Calculated properties

NiAg (space group P6̄m2) by revPBE => lowest optical phonon at the zone centre (negative if imaginary) 95.45 cm⁻¹
SiSn (space group P6₃mc) by optB88-vdW => lowest optical phonon at the zone centre (negative if imaginary) 46.16 cm⁻¹
KNbSe2 (space group P63/mmc), -3% biaxial strain in the (0001) plane, other dimensions held by PET-OMAD-S (machine-learned potential) => lowest optical phonon at the zone centre (negative if imaginary) 42.95 cm⁻¹
Sr₂HfTiO₆ (space group Pmm2) by DFT-PBEsol => lowest optical phonon at the zone centre (negative if imaginary) -143.7 cm⁻¹
MgCd (space group Fd3̄m), using the LiCd cell parameters by DFT-PBE => lowest optical phonon at the zone centre (negative if imaginary) 128.4 cm⁻¹
L10 NiFe (space group P4/mmm), -0.8% uniaxial strain along [001] by EAM (force field) => lowest optical phonon at the zone centre (negative if imaginary) 204.0 cm⁻¹
Li₂TaSbO₆ (space group R3), under an applied pressure of 3 GPa by DFT-PBE => lowest optical phonon at the zone centre (negative if imaginary) 168.7 cm⁻¹, mean electronic relative permittivity 4.615, long-wavelength refractive index (mean over directions) 2.148, birefringence (extraordinary less ordinary index) 0.054
HgTaO3 (space group Pm-3m) by DFT-PBE => lowest optical phonon at the zone centre (negative if imaginary) -110.5 cm⁻¹